Calculated properties

| formula | case | method | remark | result |
|---|---|---|---|---|
| amorphous Al$_2$O$_3$ with 7.2 OH/nm² | reaction [C2H3O2]* + Hf(NMe2)4 → NMe2* + [C2H3O2]Hf(NMe2)3* (Hf(NMe2)4 = tetrakis(dimethylamido)hafnium) at a full inhibitor layer of acetic acid (bound by AcOH + OH* → C2H3O2* + H2O; 5.4 per nm²), less one molecule per cell,, 1.11 nm² cell | ωB97M-V//r2SCAN+rVV10 | not checked against measurements; one patch of a glass that a learned potential made; the reference layer relaxed to a lower form; the slab has a lower form | transition-state energy (relative to the separated reactants) 0.46 eV; activation barrier (from the adsorbed state) 1.55 eV |
| clean Ru(0001) surface | reaction Hf(OtBu)4 → Hf(OtBu)3* + OtBu* (Hf(OtBu)4 = tetrakis(tert-butoxo)hafnium) at a full inhibitor layer of butanethiol (bound by BuSH → C4H9S* + ½ H2; 5.7 per nm²), less one molecule per cell,, 1.57 nm² cell | r2SCAN+rVV10 | not checked against measurements; from a constrained structure, not a true saddle; the inhibitors move aside, over an unknown barrier | transition-state energy (relative to the separated reactants) 6.03 eV; activation barrier (from the adsorbed state) 6.86 eV; shift of the transition-state energy by the inhibitor (inhibited less uninhibited surface, each at its best site) 8.47 eV |
| amorphous SiBCN with 8% H (modelled as Si28B24N54C8H10) | reaction B-C + H2 → B-H + H-C of one molecule with one B-C bond, at one 1.72 Å bond picked for a low transition state, with the attacked B bonded to 1 N and 2 C, and the leaving C to 4 B at angles of 87°, 109° and 119° to the bond | r2SCAN on r2SCAN+rVV10 geometries | barely checked against measurements; the glass is a bond-switching model; other bonds change too; this glass's gap and easiest reactions may be those of defects; probably about 0.2 eV too low, to judge by coupled cluster on molecules | transition-state energy (relative to the free gas and the empty glass) 0.55 eV; activation barrier (from the molecule's lowest state beside the bond) 0.60 eV |
| amorphous TiO$_2$ with 4.1 OH/nm² | reaction [C4H11O3P]* + Ru(tmm)(CO)3 → [C4H11O3P]Ru(tmm)(CO)2* + CO (Ru(tmm)(CO)3 = tricarbonyl(trimethylenemethane)ruthenium) at a full inhibitor layer of butylphosphonic acid (bound by BuPO3H2 + OH* → PC4H10O3* + H2O; 3.4 per nm²), 1.46 nm² cell | optB88-vdW//r2SCAN+rVV10 | not checked against measurements; an unconfirmed saddle; one patch of a glass that a learned potential made | transition-state energy (relative to the separated reactants) 0.72 eV; activation barrier (from the adsorbed state) 1.67 eV |
| clean W(110) surface | reaction MoCp2H2 → MoH(C5H5)2* + H* (MoCp2H2 = bis(cyclopentadienyl)dihydridomolybdenum) at a full inhibitor layer of butanethiol (bound by BuSH → C4H9* + S* + ½ H2; 2.7 per nm²), 1.48 nm² cell | r2SCAN+rVV10 | not checked against measurements; a spectator ligand has slipped on or left its metal; an unconfirmed saddle; the inhibitors move aside, over an unknown barrier; the top may be a constrained point on the way into the layer | transition-state energy (relative to the separated reactants) 0.17 eV; activation barrier (from the adsorbed state) 0.90 eV; shift of the transition-state energy by the inhibitor (inhibited less uninhibited surface, each at its best site) 5.23 eV |
| amorphous Si$_3$N$_4$ with surface densities of 4.3 NH$_2$ and 4.3 NH per nm² | reaction N-H* + HfCp(NMe2)3 → N-Hf(C5H5)(NMe2)2* + HNMe2 (HfCp(NMe2)3 = (cyclopentadienyl)tris(dimethylamido)hafnium) at a full inhibitor layer of butanoic acid (bound by nPrCOOH + NH2* → C4H7O2* + NH3; 4.3 per nm²), 1.16 nm² cell | r2SCAN+rVV10 | not checked against measurements; from a constrained structure, not a true saddle; its edge-sharing tetrahedra may be unusually reactive; one patch of a glass that a learned potential made; the slab has a lower form | transition-state energy (relative to the separated reactants) 4.67 eV; activation barrier (from the adsorbed state) 5.56 eV; shift of the transition-state energy by the inhibitor (inhibited less uninhibited surface, each at its best site) 5.15 eV |
| amorphous InGaZnO4 with 6.9 OH per nm² | reaction O-H* + HfCl4 → O-HfCl3* + HCl, 1.16 nm² cell | r2SCAN+rVV10 | this method missed its lab check on barriers; one patch of a glass that a learned potential made; the slab has a lower form | transition-state energy (relative to the separated reactants) -1.82 eV |
| silicon oxycarbide (amorphous, 9 at% C, 0 at% H, model formula Si$_{42}$C$_{10}$O$_{64}$) | reaction Si-C + H2 → Si-H + H-C of one molecule with one Si-C bond, at one 1.92 Å bond picked as typical, with the attacked Si bonded to 2 O and 2 C, and the leaving C to 4 Si at angles of 100°, 110° and 113° to the bond | PBE0-D3(BJ) on r2SCAN+rVV10 geometries | barely checked against measurements; the glass is a bond-switching model; other bonds change too; probably about 0.2 eV too low, to judge by coupled cluster on molecules | transition-state energy (relative to the free gas and the empty glass) 2.98 eV; activation barrier (from the molecule's lowest state beside the bond) 1.66 eV |
| bare Cu(111) | reaction HfCp(NMe2)3 → C11H22HfN3* + H* (by C-H scission; HfCp(NMe2)3 = (cyclopentadienyl)tris(dimethylamido)hafnium) at a full inhibitor layer of diethyl sulfide (bound by Et2S → C4H9S* + ½ H2; 2.7 per nm²), 1.48 nm² cell | r2SCAN+rVV10 | not checked against measurements; an unconfirmed saddle | transition-state energy (relative to the separated reactants) 0.69 eV; activation barrier (from the adsorbed state) 1.43 eV; shift of the transition-state energy by the inhibitor (inhibited less uninhibited surface, each at its best site) 1.34 eV |
| amorphous SiO$_2$ with 4.1 OH/nm² | reaction MoF6 → MoF5* + F* at a full inhibitor layer of acetylacetone (enol) (bound by Hacac → C5H7O2* + H*; 0.7 per nm²), 1.45 nm² cell | optB88-vdW//r2SCAN+rVV10 | not checked against measurements; from a constrained structure, not a true saddle; one patch of a glass that a learned potential made; the slab has a lower form | transition-state energy (relative to the separated reactants) 0.17 eV; activation barrier (from the adsorbed state) 1.02 eV |
| bare Mo(110) | reaction Mo(cht)(CO)3 → Mo(cht)(CO)2* + CO* (Mo(cht)(CO)3 = tricarbonyl(cycloheptatriene)molybdenum) at a full inhibitor layer of aniline (bound by aniline → C6H6N* + ½ H2; 2.6 per nm²), 1.54 nm² cell | r2SCAN+rVV10 | not checked against measurements; a higher saddle may lie on the way; from a constrained structure, not a true saddle | transition-state energy (relative to the separated reactants) 1.17 eV; activation barrier (from the adsorbed state) 1.91 eV; shift of the transition-state energy by the inhibitor (inhibited less uninhibited surface, each at its best site) 6.77 eV |
| amorphous HfO$_2$ with 6.7 OH/nm² | reaction Hf(NMe2)4 → Hf(NMe2)3* + NMe2* (Hf(NMe2)4 = tetrakis(dimethylamido)hafnium), 1.19 nm² cell | ωB97M-V//r2SCAN+rVV10 | r2SCAN+rVV10 missed its lab check on barriers; one patch of a glass that a learned potential made | transition-state energy (relative to the separated reactants) -2.29 eV |
| GaN(0001)-(2×2):H with N adatoms | reaction Ga(CH3)3(g) + H* → Ga(CH3)2* + CH4(g) (exchange with a surface group; the molecule's C atom bonds to the surface group's H atom, and the rest of the molecule stays on the surface) at a surface N adatom, 1.05 nm² cell | ωB97M-V//r2SCAN+rVV10 | not checked against measurements; a lower path may exist | transition-state energy (relative to the separated reactants) 0.69 eV; reverse barrier (from the adsorbed products) 1.87 eV |
| amorphous SiO$_2$ with one OH group per six Si atoms (Si$_{36}$O$_{75}$H$_6$ model) | reaction Si-O + HCl → Si-Cl + H-O of one molecule with one Si-O bond, at one 1.64 Å bond picked as typical, with the attacked Si bonded to 4 O, and the leaving O to 2 Si at an angle of 132° to the bond | r2SCAN on r2SCAN+rVV10 geometries | barely checked against measurements; the glass is a bond-switching model; probably about 0.2 eV too low, to judge by coupled cluster on molecules; the highest of 2 saddles; includes a lasting rearrangement of the glass | transition-state energy (relative to the free gas and the empty glass) 1.94 eV |
| bare TiN(100) | reaction [C4H7O]* + Mo(PhEt)2 → [C4H7O]Mo(PhEt)* + PhEt (Mo(PhEt)2 = bis(ethylbenzene)molybdenum) at a full inhibitor layer of butanal (bound by butanal → C4H7O* + ½ H2; 5.6 per nm²), 1.78 nm² cell | optB88-vdW//r2SCAN+rVV10 | not checked against measurements; a higher saddle may lie on the way; from a constrained structure, not a true saddle | transition-state energy (relative to the separated reactants) 3.83 eV |
| hydroxylated monoclinic ZrO$_2$($\bar{1}$11) with 4.5 bridging OH nm⁻² | reaction O-H* + Ru(EtCp)2 → O-Ru(EtCp)* + EtCpH (Ru(EtCp)2 = bis(ethylcyclopentadienyl)ruthenium) at a full inhibitor layer of butylphosphonic acid (bound by BuPO3H2 + OH* → PC4H10O3* + H2O; 4.5 per nm²), less one molecule per cell,, 1.33 nm² cell | HSE06-D3(BJ)//r2SCAN+rVV10 | not checked against measurements; from a constrained structure, not a true saddle; the reference layer relaxed to a lower form | transition-state energy (relative to the separated reactants) 4.67 eV; activation barrier (from the adsorbed state) 5.64 eV; shift of the transition-state energy by the inhibitor (inhibited less uninhibited surface, each at its best site) 3.89 eV |
| Si$_{40}$O$_{40}$N$_{18}$C$_{10}$H$_{14}$ model of amorphous SiOCN with 11 at.% hydrogen | reaction Si-O + H2O → Si-OH + H-O of one molecule with one Si-O bond, at one 1.66 Å bond picked as typical, with the attacked Si bonded to 2 O, 1 N and 1 C, and the leaving O to 2 Si at an angle of 120° to the bond | PBE0-D3(BJ) on r2SCAN+rVV10 geometries | barely checked against measurements; the glass is a bond-switching model; probably about 0.2 eV too low, to judge by coupled cluster on molecules; the attacked bond doesn't fully break | transition-state energy (relative to the free gas and the empty glass) 1.58 eV; activation barrier (from the molecule's lowest state beside the bond) 2.00 eV |
| organosilicate glass (SiCOH) with CH2 as a quarter of its bridges (modelled as Si32C16O48H32) | reaction Si-O + HCl → Si-Cl + H-O of one molecule with one Si-O bond, mean over 3 typical bonds | PBE0-D3(BJ) on r2SCAN+rVV10 geometries | barely checked against measurements; the glass is a bond-switching model; probably about 0.2 eV too low, to judge by coupled cluster on molecules; at some sites the attacked bond doesn't fully break; a higher saddle may lie on the way; at some sites a higher saddle may lie on the way | transition-state energy (relative to the free gas and the empty glass) 1.61 eV; activation barrier (from the molecule's lowest state beside the bond) 1.91 eV |
| wurtzite CoO(0001) with 5.7 bridging OH per nm² (a model of cobalt's native oxide) | reaction MoO2Cl2 → MoO2Cl* + Cl*, 1.40 nm² cell | optB88-vdW//r2SCAN+rVV10 | r2SCAN+rVV10 missed its lab check on barriers; other bonds change too; this method nearly closes the oxide's gap | transition-state energy (relative to the separated reactants) -2.27 eV |
| disordered RuO$_2$ on Ru(0001) with an OH density of 3.8 nm⁻² (ruthenium native-oxide model) | reaction O-H* + WF6 → O-WF5* + HF, 1.57 nm² cell | r2SCAN+rVV10 | this method missed its lab check on barriers; a lower path may exist; one patch of a glass that a learned potential made | transition-state energy (relative to the separated reactants) -0.23 eV |
| native oxide of tungsten, modeled as amorphous WO$_3$ with 4.1 OH per nm² | reaction [C2H5O]* + MoO2Cl2 → Cl* + [C2H5O]MoO2Cl at a full inhibitor layer of ethanol (bound by EtOH + OH* → C2H5O* + H2O; 3.4 per nm²), 1.46 nm² cell | rev-vdW-DF2//r2SCAN+rVV10 | not checked against measurements; from a constrained structure, not a true saddle; one patch of a glass that a learned potential made; the products lie above the transition state | transition-state energy (relative to the separated reactants) 1.30 eV |
| porous organosilica glass (SiCOH) with Me/Si = 2/3 (simulation cell: Si$_{27}$C$_{18}$O$_{45}$H$_{54}$) | reaction Si-O + H2 → Si-H + H-O of one molecule with one Si-O bond, at one 1.61 Å bond picked as typical, with the attacked Si bonded to 4 O, and the leaving O to 2 Si at an angle of 143° to the bond | r2SCAN on r2SCAN+rVV10 geometries | barely checked against measurements; the glass is a bond-switching model; probably about 0.2 eV too low, to judge by coupled cluster on molecules | transition-state energy (relative to the free gas and the empty glass) 2.76 eV; activation barrier (from the molecule's lowest state beside the bond) 2.78 eV |
| Si(111), with one H on each top Si atom | etch step (*Si)SiI3 + I(g) → *Si• + SiI4(g) (I• breaking the last Si-Si back bond), 1.15 nm² cell | rev-vdW-DF2//r2SCAN+rVV10 | r2SCAN+rVV10 missed its lab check on barriers; a lower path may exist; its electronic state is in doubt; semilocal DFT tends to lower or remove radicals' barriers; without the halogen atom's spin-orbit coupling | transition-state energy (relative to the separated reactants) 0.30 eV |
| organosilicate glass (SiCOH) with CH3/Si = 1 (Si$_{22}$C$_{22}$O$_{33}$H$_{66}$ model) | reaction Si-O + HCl → Si-Cl + H-O of one molecule with one Si-O bond, at one 1.64 Å bond picked for a low transition state, with the attacked Si bonded to O at 1.61, O at 1.64, O at 1.64 and C at 1.84 Å, and the leaving O to 2 Si at an angle of 127° to the bond | r2SCAN on r2SCAN+rVV10 geometries | barely checked against measurements; the glass is a bond-switching model; probably about 0.2 eV too low, to judge by coupled cluster on molecules | transition-state energy (relative to the free gas and the empty glass) 1.17 eV; activation barrier (from the molecule's lowest state beside the bond) 1.44 eV |